Simulation summary

Formula, Space group, Method, Number of electrons in occupied 5d states per La atom, DOS-weighted average of E − EF over occupied La 5d states [eV], Number of electrons in occupied 4f states per La atom, DOS-weighted average of E − EF over occupied La 4f states [eV]
B2 LaMg, Pm-3m, DFT (r2SCAN), 2.7, -1.08, 0.1, -0.61